Simulation summary

PBEsol predicts that Fe5Ni (C2/m, No. 12) (remark: not the ground state) has a magnetic moment of 0.39 μ_B/atom.
LDA predicts that Ga_Al (site 2 of 4) in In2Al4As5Sb (P3m1, No. 156) (1/16 substitution) (remark: doubtful: it includes the strain energy of another functional's geometry) has a substitution energy of 0.40 eV.
r²SCAN predicts that FeCoNi3(11-20) surface (R3m, No. 160) (4.9-Å-thick slab) has a D(E) averaged from about 0.2 eV below to about 0.2 eV above EF of 0.944 states/eV per atom, a spin polarization near EF of -65.82 % and a maximum site-projected spin moment of 3.274 μ_B.
r²SCAN predicts that Pb_In in MgSc2In (Cmcm, No. 63) (1/12 substitution) has a lattice parameter along the a axis of 6.752 Å, a b of 10.44 Å, a c of 5.098 Å, an average distance from the dopant site to its 12 nearest neighbors of 3.207 Å and a change in cell volume per atom of 0.187 %.
MS-B86bl gives neutral V_Sr (site 1 of 2) in Sr3Mg3Ga8 (C2/m, No. 12) (28-atom supercell, referenced to the pure elements) (remark: doubtful: it includes the strain energy of another functional's geometry) an energy of formation of 2.71 eV.
r²SCAN predicts that neutral V_Si in α-cristobalite silicon(IV) oxide (supercell size: 24 atoms) has a net magnetic moment of the simulation cell (spin only) of 4 μ_B, a maximum site-projected spin moment of 0.821 μ_B and a median of the energy distribution of optical transitions of 3.746 eV.
r²SCAN predicts that Sc6PtSe5 (C2/m) has an E_f of -1.77 eV/atom.
MS-PBEl gives L10 VIr(101) surface (17.4-Å-thick slab) (remark: doubtful: it includes the strain energy of another functional's geometry) a surface energy per unit area of 2.42 J m⁻².
PBEsol gives a (010) film of Fe2Zr3Si4 (about 8 Å thick (on the ordered crystal's own axes), with Mn for the outermost Fe) a calculated E_gap of 0.00 eV.
r²SCAN gives CaSb (P6_3/mmc, No. 194) a calculated energy separation between the highest filled and lowest empty states of 0.000 eV.
PBEsol predicts that Cs2SrSn2S4 (C2/m, No. 12) has a V/N of 31.1 Å3/atom.
r2SCAN+rVV10 gives Zr_Te (site 1 of 3) in α-arsenic(III) telluride (1/18 substitution) an average distance from the dopant site to its 3 nearest neighbors of 2.852 Å and a change in cell volume per atom of -2.531 %.
mBEEF predicts that Sc2Mn3Al (R-3m, No. 166) (remark: doubtful: it includes the strain energy of another functional's geometry) has an E_f of 0.02 eV/atom.
PBEsol gives a neutral Ga-on-Ti antisite in TiGaF5 (C2/c) (28-atom cell) a mean outward NN displacement Δr around the defect of 0.038 Å and a largest host-atom relaxation distance of 0.555 Å.
vdW-DF-cx gives BaLa2Co(11-20) surface (R3m, No. 160) (4.1-Å-thick slab) a D(E) averaged from about 0.2 eV below to about 0.2 eV above EF of 0.915 states/eV per atom.
PBEsol+DMFT predicts that LaFeCN (P4/nmm, No. 129) has a largest persistent d-electron local moment in the paramagnet of 0.267 μ_B and a largest instantaneous d-shell magnetic moment of 1.759 μ_B.